Calculated properties

formula	symmetry	system	method	remark	result
a free-standing (101) film of 6 cation layers cut from tetragonal (P42/nmc) Hf0.5Zr0.5O2	-	indexed on a 3.6 × 3.6 × 5.2 Å cell, Hf and Zr in alternate planes, bare, doped with 1 La for Hf and 1 interstitial H per 45 Å² cell, dopants in the middle layers	PBEsol on r2SCAN+rVV10 geometries	not checked against measurements; the doped film is only metastable	solution energy (taking up hexagonal La2O3 and H2O and giving off monoclinic HfO2) 0.112 eV per La; magnitude of the change on doping in the vacuum-level step 0.32 eV
monoclinic HfO2	-	Hg at the Hf position, net spin 0 μB at charge +2 and 1 μB at charge +1	HISS	-	mass-weighted displacement ΔQ between the charge states (+2/+1) 3.39 amu^½ Å; largest displacement of an atom between the charge states (+2/+1) 0.19 Å
gas-phase dissociation NsBu2 → CH3CH2CHNCH(CH3)CH2CH3 + CH3	-	parent molecule: di-sec-butylaminyl radical	PBE0-D3(BJ)//ωB97X-D3(BJ)	not checked against measurements	bond dissociation energy at 0 K 0.92 eV
the aqueous cleavage of the Si-Ge bond of SiH2F-GeH3 (a cluster model of SiGe) by HF	-	3 further explicit waters, etchant at 1 mol/L, associative path	B3LYP-D4/C-PCM	this method missed its lab check; ωB97M-V's barriers for Ge and SiGe are far above those from measured etch rates	Gibbs energy rise at 25 °C (between the two points that set ωB97M-V's barrier) 89.0 kJ/mol
gas-phase silylation Si(CH3)3(N(CH3)2) + SiH4 → CH3Si(CH3)2SiH3 + HN(CH3)2	-	-	ωB97X-D3(BJ)	-	Si-N distance (reacting bond in the first reactant) 1.74 Å; Si-N Mayer bond order (reacting bond in the first reactant) 1.07; Hirshfeld charge on the Si in the first reactant 0.41 e; H-Si distance (reacting bond in the second reactant) 1.48 Å; H-Si Mayer bond order (reacting bond in the second reactant) 0.96
Mo3Si	Pm-3n	interstitial H, another low site, H next to 1 Si and 3 Mo, 1.63 Å from the nearest ideal Si site	r2SCAN+rVV10 on rescaled r2SCAN geometries	not checked against measurements	relative energy (above r2SCAN's most stable site, which has H next to 4 Mo; without zero-point energy) 0.19 eV
gas-phase reaction MoO2F2 + SiH4 → MoO2HF + SiH3F	-	-	ωB97M(2)//PBE0-D3(BJ)	not checked against measurements	activation enthalpy at 298 K (one step, from separated reactants) 64.5 kJ/mol
Cu(vtms) adsorbed on Al-terminated θ-CuAl2(001)	-	vtms: vinyltrimethylsilane, SiC5H12	rev-vdW-DF2	this method missed its lab check	formation energy (against Cu(s), CH4(g), SiH4(g) and H2(g)) 2.26 eV
bare amorphous Al2O3 surface	-	top Al atom (originally bonded to 3 O) carrying 3 Cl (the surface has 3 H on its O atoms), 1.11 nm² cell	r2SCAN+rVV10	a state may be metastable; one patch of a glass that a learned potential made	Bader charge of the Al atom 2.53 e; total Bader charge of the ligands -2.49 e; outward displacement of the Al atom 0.75 Å; length of the Al atom's shortest bond to the surface 1.78 Å; number of the Al atom's remaining bonds to the surface 2
electron-impact cracking of SiHFI2 gas to SiHI2⁺ + F + 2e⁻	-	-	CCSD(T)//ωB97X-D3(BJ)	not checked against measurements	thermochemical threshold energy at 0 K 13.67 eV
Zr-doped o-HfO2 (Pca2₁) at 75% of the cation sites, with the dopants layered in successive adjacent cation planes perpendicular to b	-	stress-free, Zr24Hf8O64 cell, lowest unconstrained path found for polarization reversal in 32 formula units	DFT-PBEsol	not checked against measurements	switching barrier 47.5 meV per formula unit
amorphous SiO2 with 4.1 OH per nm²	-	Mo(CO)6 adsorbed on a full inhibitor layer of benzotriazole (bound by benzotriazole + OH* → C6H4N3* + H2O; 2.1 per nm²), 1.45 nm² cell	r2SCAN+rVV10	not checked against measurements; one patch of a glass that a learned potential made; the slab has a lower form	molecular adsorption energy (negative if bound) -0.69 eV
polar orthorhombic HfO2 whose cation sites are 6.25% La and 6.25% Y, with 3.12% of the O sites vacant to compensate	-	stress-free, one quasi-random Hf28La2Y2O62 cell, uniform polarization reversal with oxygen crossing the cation planes, through Pbcm	r2SCAN+rVV10	this method missed its lab check; real films switch at far lower fields	intrinsic coercive field from the path's steepest slope (forward) 27.5 MV/cm; intrinsic coercive field from the path's steepest slope (backward) 17.1 MV/cm
a Si dangling bond (backed by two C and one N) near the interface of nitrided SiO2 on 4H-SiC(11-20)	-	0.6 Å into the 4H-SiC from interface 2, total charge -1, reaction: Si-H → bare Si + H in a nearby bond	hybrid DFT (HSE06)	one path at one site in one model; the bonds that change differ from those named; this method missed its lab check	energy of the transition state relative to the neutral passivated site alone and an electron at the conduction edge of 4H-SiC 3.13 eV; energy of the final state relative to the neutral passivated site alone and an electron at the conduction edge of 4H-SiC 2.86 eV
reaction acac* → CH3C(CH)O* + CH3CO* on Al/Rh-terminated RhAl(110)	-	acac: acetylacetonate	rev-vdW-DF2	-	C-C distance in the transition state (breaking bond) 2.08 Å; magnitude of the transition state's imaginary frequency (rigid slab) 165 cm-1; net Bader charge on the adsorbate in the transition state -1.60 e; zero-point correction to the forward barrier -0.05 eV
rutile SnO2	P42/mnm	N at the O position, charge +2, spin 1/2, about C1 symmetry, nucleus: Sn with 5 O at 2.02 to 2.06 Å and 1 N at 2.25 Å, 2.25 Å from the atom with the most spin	hybrid DFT (HSE06)	this charge is never the stable one; the isotropic part lacks core polarization	principal ¹¹⁹Sn hyperfine value (smallest in size) 171 MHz; principal ¹¹⁹Sn hyperfine value (middle in size) 172 MHz; principal ¹¹⁹Sn hyperfine value (largest in size) 187 MHz
amorphous In-Ga-Zn oxide (In:Ga:Zn = 1:3:2)	-	O atom (bonded to 1 In and 3 Zn; 3.08 Å from the defect) at an O vacancy holding two H (charge +2; as one H on metal and a hydroxyl; the missing O was bonded to 2 Ga and 1 Zn; nearest metals Ga at 1.7 Å, Zn at 1.9 Å, Ga at 2.5 Å, Ga at 3.1 Å and In at 3.5 Å)	HSE06 on r2SCAN geometries	such values missed their lab check; a learned potential made the glass	quadrupole coupling C_Q of ¹⁷O 2.03 MHz
Bi	R-3m	cleavage along the (0001) plane, A7 structure, cut between atomic planes 2.53 Å apart	PBEsol on rescaled r2SCAN geometries	not checked against measurements	relaxed work of separation (both faces together, in the 1×1 cell) 0.547 J/m²; rigid work of separation (both faces together, unrelaxed) 0.545 J/m²; peak traction (in rigid separation, estimated at r2SCAN's peak opening) 3.10 GPa
interstitial H near the interface of SiO2 on the polar faces of GaN	-	4.8 Å into the GaN from interface 2, the N face, (000-1), of GaN against SiO2, bonded to 1 N at charge +1, bonded to 3 Ga at charge -1	hybrid DFT (HSE06)	one site in one model; this method missed its lab check	effective correlation energy U (charge 0) -1.94 eV
[Mn(HO2)3(H2O)3]- in aqueous media	-	distorted octahedral, sextet, ligand bound by 2 O and 1 OH, protonated at O ×2 and coordinated O; ligand, in any protonation state: peroxide	ωB97M-V/SMD//B3LYP-D4 with no outer waters	-	intrinsic atomic orbital charge on Mn 1.41 e; mean intrinsic atomic orbital charge per HO2 ligand -0.78 e; mean intrinsic atomic orbital charge per water ligand -0.02 e; intrinsic atomic orbital charge on the most positive H 0.418 e; spin population on Mn 4.76
gas-phase dissociation AlEtCl → AlCl + C2H5	-	-	PBE0-D3(BJ)//ωB97X-D3(BJ)	not checked against measurements	bond dissociation energy at 0 K 1.32 eV
the gas-phase dissociative electron attachment e⁻ + MgH(vinyl) → MgH⁻ + C2H3	-	-	PBE0-D3(BJ)//ωB97X-D3(BJ)	not checked against measurements	thermochemical threshold energy at 0 K 2.10 eV
polar orthorhombic (Pca21) Hf0.5Zr0.5O2 with Sc on 6.25% of the cation sites and compensating vacancies on 1.56% of the O sites	-	(111) film at 0% biaxial strain, one quasi-random Hf15Zr15Sc2O63 cell, single domain, axis 1 the long one and 3 along the polarization as counted from fluorite	DFT (LDA)	not checked against measurements	piezoelectric constant d33,f of a clamped film (along its normal) -1.18 pm/V
gas-phase abstraction Ru(CH2CHCHCH2)(PhEt) + CH3 → Ru(cyclo[C(CH2CH2)CHCHCHCHCH])(CH2CHCHCH2) + CH4	-	PhEt: ethylbenzene	r2SCAN-D4//ωB97X-D3(BJ)	the same calculation in ωB97M-V missed its lab check on transition metals' reaction enthalpies	reaction enthalpy at 298 K -17.9 kJ/mol
gaseous In2(C7H10F6NO2)2(Me)4 in the saturated vapor over solid In2(C7H10F6NO2)2(Me)4 (C7H10F6NO2 has SMILES COCCNCC([O-])(C(F)(F)F)C(F)(F)F)	-	molecular crystal, space group P21/c, 2 formula units per primitive cell	r2SCAN+rVV10//rev-vdW-DF2	the same calculation in rev-vdW-DF2 missed its lab check on differences between like compounds; melting and decomposition are ignored	mole fraction (at the temperature where the vapor pressure is 1 Torr) 0.0057
isolated Ru adatom on Mo(110) with 25% W in the top layer	-	-	RPBE	not checked against measurements; the added element's arrangement is assumed	hopping diffusion barrier in the easiest direction 0.837 eV
Pt	Fm-3m	N bound to a monovacancy, N next to 4 Pt	DFT (r2SCAN)	run without spin, though r2SCAN would give the crystal moments	vibrational energy ħω of N in the fixed host (lowest of three modes) 81 meV; vibrational energy ħω of N in the fixed host (middle of three modes) 81 meV; vibrational energy ħω of N in the fixed host (highest of three modes) 82 meV
bulk solid CoCl2	R-3m	etch reaction CoCl2(s) + pyridine(g) → CoCl2(py)(g) (py = pyridine)	HSE06-D3(BJ)//r2SCAN+rVV10	only r2SCAN+rVV10 has a lab check's verdict	overall reaction energy per atom removed 0.97 eV
interstitial H in amorphous InGaZnO4 of low density (4.75 g/cm³)	-	Fermi level at the conduction band minimum, against ½H2	DFT (r2SCAN)	a learned potential made the glass; the activation energy is too high, to judge by measurements	standard deviation over samples of the lowest formation energy plus long-range migration barrier (charge +1) 0.10 eV
Cu interstitial in a-Ni60Nb40	-	relaxed from the largest voids, mean over sites	PBEsol on r2SCAN geometries	not checked against measurements; a learned potential made the glass; other atoms move most in some hops	solution energy at the easiest hop's saddle (against bulk Cu) 1.83 eV
La2InGe2	P4/mbm	r2SCAN structure	PBEsol + Boltzmann transport with a constant mean free path	not checked against measurements	transverse orbital magnetoresistance Δρ/ρ (averaged over three axes, with field times mean free path at 100 T nm) 1.3 %; transverse orbital magnetoresistance Δρ/ρ (averaged over three axes, with field times mean free path at 1000 T nm) 35 %; longitudinal orbital magnetoresistance Δρ/ρ (averaged over three axes, with field times mean free path at 100 T nm) 0.60 %; longitudinal orbital magnetoresistance Δρ/ρ (averaged over three axes, with field times mean free path at 1000 T nm) 14 %
rutile TiO2 supercell (8 formula units) containing 1 interstitial H plus 1 Ga substituting for Ti	-	lowest arrangement found, stress-free, space group P1, the ideal rutile cell's axes a ≤ b	DFT (LDA)	the same calculation in PBEsol on the r2SCAN+rVV10 structure missed its lab check	optical permittivity along a 6.63; optical permittivity along b 6.71; optical permittivity along c 7.70